DFT results

- SrHN in I4mm, (110) facet, slab thickness = 10.6 Å: r²SCAN calculated band-gap energy 1.35 eV
- Mg2Ge in P31m, neutral H interstitial, 27-atom cell, Ge-rich: GGA-PBEsol formation energy E_f 0.31 eV
- Cs2Cu2SSe in Amm2: PET-OMat-S (machine-learned potential) polycrystalline shear modulus in the Voigt-Reuss-Hill approximation 6.25 GPa, E_Hill 16.43 GPa, Hill-averaged Poisson ratio 0.314, longitudinal wave speed cL in a polycrystal 2.439 km s⁻¹, transverse acoustic velocity vT in polycrystalline form 1.270 km s⁻¹, Debye temperature from elastic constants 128.2 K
- ordered KNaSe₀.₅Te₀.₅ in P4mm: r2SCANh calculated max. energy gap near EF 2.996 eV, calculated electronic gap between occupied and empty levels 2.996 eV